Q: What does DFT-r2SCAN give for Pb<sub>3</sub>TlCa<sub>4</sub> in P4/mmm, tetragonal?
A: The CIELAB lightness is 85, the CIE a* is 2, the yellowness (b*) is 28 and the CIELAB chroma C* is 28.